{"compound": "bond-breaking step HCOOH* → CHOH* + O* on fluorine-precovered ruthenium (0001), 11.8 F nm⁻²", "system": "in-plane cell area 1.02 nm²", "method": "r2SCAN+rVV10//rev-vdW-DF2", "remark": "the same calculation in rev-vdW-DF2 missed its lab check on clean surfaces' barriers", "activation barrier relative to the adsorbed reactant [eV]": 1.57, "activation energy of the reverse reaction from the separately adsorbed products [eV]": 0.57, "ETS − E(gas-phase reactant) [eV]": 0.09, "ETS(covered) − ETS(clean), both relative to the gas phase [eV]": 0.56}
{"compound": "second transition state in the aqueous cleavage of the Si-H bond of Si(SiH3)(OH)2-H (a cluster model of silicon) by F⁻ with NH4⁺", "system": "3 further explicit waters, etchant at 1 mol/L, its parts already together, associative path; at this point: Si-H breaks and H transfer", "method": "B3LYP-D4/C-PCM", "Si-H bond distance (bond to the leaving group) [Å]": 1.947, "imaginary-mode frequency νi (magnitude) [cm-1]": 1057}
{"compound": "Zn at the coincidence interface of Rh(111) with Ta-terminated WC-type TaN(0001)", "system": "one solute atom per 1.00 nm², matched at 16:13 surface cells, rotated by 13.9°, TaN strained by 1.5% and 1.5%", "method": "DFT-r2SCAN", "remark": "not checked against measurements; an idealized interface, with no sites tried inside the TaN", "lowest segregation energy, referenced to a substitutional site in bulk Rh (negative values favour segregation) [eV]": -0.15}
{"compound": "V on Zr's site in amorphous Ni50Zr50", "system": "mean over sites", "method": "PBEsol on r2SCAN geometries", "remark": "not checked against measurements; a learned potential made the glass; only 2 sites gave a value", "substitutional energy with respect to bulk vanadium and bulk zirconium [eV]": 0.76}
{"compound": "surface-hydroxylated α-Al2O3(0001) with bridge-bonded OH at an areal density of 15.3 nm⁻²", "system": "band of the symmetric Si-Cl stretch of Cl bonded to Si (mixed with the motion of the slab's own bonds; one mode per cell) at the reacting site after the step O-H* + SiCl4 → O-SiCl3* + HCl, in-plane cell area of 1.4 nm²", "method": "rev-vdW-DF2", "remark": "the product may have lower forms", "mean length of the bonds involved in the stretch [Å]": 2.078}
{"compound": "Ta2O5 glass", "system": "reaction Ta-O + HBr → Ta-Br + H-O of one molecule with one Ta-O bond, lowest of all such bonds tested", "method": "r2SCAN on r2SCAN+rVV10 geometries", "remark": "the same calculation in r2SCAN+rVV10 missed its lab check on reaction energies; a learned potential made the glass; the search is unsure in glasses with a metal; the attacked bond doesn't fully break", "ΔE_rxn (vs. free molecule + empty glass, negative = favourable) [eV]": 0.02}
{"compound": "a-GaZnO (Ga:Zn = 1:5)", "system": "O atom (bonded to 4 Zn; 3.78 Å from the defect) at an O vacancy holding one H (charge +1; as H on metal; the missing O was bonded to 5 Zn; nearest metals Zn at 2.1 Å, Zn at 2.1 Å, Zn at 2.4 Å, Zn at 2.4 Å and Zn at 2.8 Å)", "method": "DFT-r2SCAN", "remark": "such values missed their lab check; a learned potential made the glass", "¹⁷O C_Q [MHz]": 3.23, "quadrupolar asymmetry parameter ηQ": 0.63}
{"compound": "amorphous SiO2 surface carrying 4.1 × 10¹⁴ OH/cm²", "system": "band of the umbrella of CH3 bonded to N (2 modes per cell) at the reacting site before the step O-H* + (O)2Hf(NEtMe)2* → (O)3Hf(NEtMe)* + HNEtMe (earlier: Hf(NEtMe)4 binds at O-H and loses NEtMe as HNEtMe, then the grafted group loses NEtMe as HNEtMe to another O-H), in-plane cell area of 1.5 nm²", "method": "rev-vdW-DF2", "remark": "such values missed their lab check in r2SCAN+rVV10; one small patch, and a learned potential made the glass", "intensity-weighted band center in the harmonic approximation [cm-1]": 1399}
{"compound": "WSi2", "space_group": "I4/mmm", "system": "K on Si's site", "method": "optB86b-vdW on r2SCAN geometries", "remark": "not checked against measurements; may not be converged with the cell's size", "defect formation energy of dissolved K, chemical potentials fixed by bulk K and bulk Si [eV]": 6.45}
{"compound": "isolated Zn adatom on H-terminated Si(100)-(2×1) (one H per dimer atom)", "method": "transition-state theory on PBEsol with r2SCAN+rVV10's prefactor", "remark": "the same calculation in r2SCAN+rVV10 missed its lab check on barriers", "hopping rate per path in the easiest direction at 25 °C [s⁻¹]": 8.5e+07, "hopping rate per path in the easiest direction at 100 °C [s⁻¹]": 8.8e+08, "hopping rate per path in the easiest direction at 250 °C [s⁻¹]": 1.3e+10, "hopping rate per path in the easiest direction at 400 °C [s⁻¹]": 5.5e+10}
{"compound": "InGaZnO4 quenched into the amorphous state at 3 K ps⁻¹", "system": "O atom (bonded to 2 In and 1 Zn; 3.79 Å from the defect) at an O vacancy (charge +2; the missing O was bonded to 1 Ga and 2 Zn; nearest metals Zn at 2.1 Å, Ga at 2.1 Å, Zn at 2.9 Å, In at 2.9 Å and Ga at 3.1 Å)", "method": "DFT-r2SCAN", "remark": "not checked against measurements; a learned potential made the glass; includes a lasting rearrangement of the glass; without the cell's charged background, about 0.2 eV higher per unit of positive charge; with the core hole its sign may differ", "O 1s XPS binding energy shift (initial-state approximation) referenced to the mean of all O sites in the defect-free film [eV]": -0.14, "initial-state ΔBE(O 1s) vs. the same atom without the defect [eV]": -0.16}
{"compound": "F adsorbed on clean ZrN(100), coverage 7.2 nm⁻²", "system": "surface area of 0.84 nm² per cell", "method": "RPBE//r2SCAN+rVV10", "electron work function [eV]": 6.02, "work function change upon surface modification [eV]": 3.90}